Calculated properties

formula  symmetry  system  functional  remark  magnetization M [μB per atom]  experiment
Ni₅Co₄Fe₃  P4/mmm, #123  -  LAK  -  1.6  -
TiPrGe  P4/nmm, #129  ε_biax = +0.8% in the (100) plane  r2SCAN+SOC  doubtful  1.3  -
Ni₄CoY₂Si₃  P4̄m2, #115  -  mBEEF  doubtful  0.2  -
Cd5CrNi2O8  P4/mmm  on the lattice of Mg5CrNi2O8  DFT (PBEsol)  -  0.3  -
OsMn₄Ge  Cmmm, #65  -  DFT (r2SCAN)  -  1.8  -
Cu₃SeF₈  C222, #21  -  MS1  -  0.1  -
Ga₅FeOs₄  P4/mmm, #123  under biaxial strain of +1.6% in the (110) plane, other dimensions fixed  DFT (r2SCAN)  -  0.2  -
copper thiochromite  C2/m, #12  -  DFT (PBEsol)  not the ground state  0.3  CuCr2S4 (spinel, Fd-3m): saturation moment per atom = 0.714 μB (approximate value)
Ni₇Re  Fm3̄m, #225  -  DFT (PBEsol)  doubtful  0.2  -
MnIrCoSn  F-43m  -  PBEsol+SOC  -  1.2  -
FeSc₂CaSe₆  R3̄, #148  -  hybrid DFT (HSE06)  -  0.5  -
NiInLi₂F₈  Cmmm, #65  P = 9 GPa  hybrid DFT (HSE06)  -  0.1  -
V₂CoBa₃O₉  P3̄m1, #164  same cell size and shape as Ba₃CoNb₂O₉  DFT (r2SCAN)  -  0.2  -
VMnFeMg  P42/mmc  -  DFT (PBEsol)  doubtful  0.5  -
L10 NiPt  P4/mmm  -  WC  -  0.5  NiPt (disordered, Fm-3m): saturation moment per atom = 0.25 μB (disordered, vibrating sample magnetometer)
Cr₂V₅Ti  I4/mmm, #139  same cell size and shape as TiV₅W₂  r2SCAN+rVV10  doubtful  0.2  -